We ran r²SCAN+rVV10 on pentanenitrile adsorbed on a-Al₂O₃ (7.2 OH/nm²) (1.11 nm² cell) (remark: one patch of a glass that a learned potential made; the slab has a lower form) and found that its change in the cell's dipole moment on adsorption (positive if its positive end points outward) is 0.68 e Å, its zero-point correction to the adsorption energy is 0.04 eV and its harmonic entropy of adsorption (250 °C, 1 bar) is -183 J/(mol K). When H2O adsorbed on a full inhibitor layer of acetic acid (bound by AcOH → C2H3O2* + ½ H2; 7.4 per nm²) on clean (110) surface of tungsten (1.48 nm² cell) is calculated with r²SCAN+rVV10, the change in the cell's dipole moment on adsorption (positive if its positive end points outward) is -0.22 e Å, the change in work function on adsorption is 0.27 eV, the zero-point correction to the adsorption energy is 0.10 eV and the harmonic entropy of adsorption (250 °C, 1 bar) is -138 J/(mol K).